With LDA, we obtain for CuAgB2S4 (space group I-4) an average electron effective mass of 0.61 m0. Calculations on Na2Ga2O2SSe (space group Pm) with r²SCAN yield an average electron effective mass of 0.28 m0. With r²SCAN, we obtain for SnTi2O6 (space group P-31m, No. 162) an average electron effective mass of 0.85 m0. With MS1, we obtain for SrCs2F4 (space group I4/mmm, No. 139) an average electron effective mass of 0.50 m0.